* InGaZnO4 (amorphous, low density, 4.75 g/cm³), 12 non-hydroxyl O atoms (those within 4 Å of the defect) at interstitial H (charge +1; as a hydroxyl; nearest metals In at 2.8 Å, In at 2.8 Å, Ga at 2.8 Å, In at 2.9 Å and Ga at 2.9 Å): r2SCAN meta-GGA (remark: not checked against measurements; a learned potential made the glass; without the cell's charged background, about 0.2 eV higher per unit of positive charge) mean O 1s ΔBE (initial state, same atoms, defective minus defect-free) 0.19 eV